Q: What does SCAN0 give for K3La3S3TeSe2 in Cm (remark: doubtful: it includes the strain energy of another functional's geometry)?
A: The mixing enthalpy with respect to R3m KLaSSe and R3m KLaSTe is 4.247 meV per atom.

Task: estimate the PET-OMat-S (machine-learned potential) result for cubic AlRh₇ in Fm3̄m.
Answer: polycrystalline longitudinal elastic wave velocity vl 5.929 km s⁻¹, polycrystalline shear wave velocity 3.319 km s⁻¹ and θD from the mean sound velocity 456.7 K